Simulation summary

crystal  method  remark  reaction energy (each species adsorbed separately) [eV]
dissociation of adsorbed NbBr<sub>5</sub> into NbBr<sub>4</sub>* and Br* on Si-terminated NbSi<sub>2</sub>(10-12)  optB88-vdW//rev-vdW-DF2  this method puts whole depositions too far uphill  -0.92